HfGeSi$_4$C$_6$ (#156), 2 + 2 superlattice by PBEsol → average volume per atom 11.5 Å³/atom